DFT results

Task: estimate the QSGW result for InSe (indium monoselenide) (I4/mmm).
Answer: least direct gap by QSGW 1.69 eV
In experiments on InSe (rhombohedral, R3m), the smallest direct gap is 1.35 eV.